Calculated properties

Task: estimate the HSE06 at r²SCAN's lattice result for an O_i-B_Si pair in 4H-SiC (4H polytype, charge 0, C1 but nearly Cs symmetry, local vibrational mode: the highest of 3, shared by the defect's O and B).
Answer: mode frequency (harmonic) 1260 cm⁻¹

Q: What does r²SCAN+rVV10 give for the band of the Mo-F stretch of F bonded to Mo (the higher in wavenumber of 2 such; one mode per cell) at the reacting site after the step O-H* + MoF6 → O-MoF5* + HF on hydroxyl-covered (0001) face of alpha-Al2O3 with 15.3 bridged OH groups/nm² (1.4 nm² surface cell) (remark: such values missed their lab check in r2SCAN+rVV10; the product may have lower forms)?
A: The harmonic normal-mode frequency is 676 cm⁻¹.